DFT results

We ran rev-vdW-DF2 on the band of the bend of OH bonded to Si (mixed with the Si-O stretch of OH bonded to Si; motion of the slab's own bonds; the lower in wavenumber of 2 such; 4 modes per cell) at the reacting site after the step O-H* + MoOCl4 → O-MoOCl3* + HCl on Q³ α-cristobalite SiO2(101) surface (4.9 SiOH nm⁻²) (lateral cell size 1.6 nm²) (remark: such values missed their lab check in r2SCAN+rVV10; the product may have lower forms) and found that its mean harmonic wavenumber weighted by IR intensity is 872 cm-1.